DFT results

compound  system  method  remark  result
ferroelectric orthorhombic HfO<sub>2</sub>  C atom occupying an O lattice site, at the O site with 3 Hf neighbors (average distance 2.10 Å), spin moment 1 μB in the +1 charge state and 0 μB in the 0 charge state, with the +1 charge state in a metastable structure  r2SCAN  such energies were too low in their lab check  E<sub>em</sub>^vert (e⁻ capture, initial q = +1) 1.61 eV; E<sub>abs</sub> for electron photoemission to the conduction band from q = 0 (vertical) 3.78 eV; vertical emission energy for radiative capture of a hole by the defect in charge state 0 1.15 eV; vertical absorption energy for exciting a valence band electron to the defect at charge +1 3.33 eV
F⁻-mediated splitting of WO<sub>2</sub>(OH)-OWO<sub>2</sub>OH (WO<sub>3</sub> model cluster) at its W–O bond under aqueous conditions  explicit solvation +1 H₂O, etchant 1 mol·L⁻¹, initial binding of the incoming group at the metal  ωB97M-V/C-PCM//B3LYP-D4  this method missed its lab check; rough, as its top isn't a saddle; the metal has fewer neighbors than in many solids, so may react far more easily than its film; the metal may hold too few waters; with so few waters the barrier may be far off; ωB97M-V's barriers on metals are below measured ones; forms with a further bridge, which can be much lower, were left out  activation free energy at 25 °C (largest rise from the reactants or any earlier minimum) 40.9 kJ/mol; log10 of the reaction rate per bond in 1/s from the Eyring equation at 25 °C with 1 M etchant 5.6